DFT results

SF6 on the bare NiAl(110) surface (molecularly adsorbed at 1.08 per nm²) was studied in r2SCAN+rVV10 (remark: at best metastable, as a reacted form is lower in r2SCAN+rVV10), where its d_min(F_ads···Al_surf), nonbonded equals 3.37 Å and its largest Δd(S-F) on adsorption equals 0.005 Å.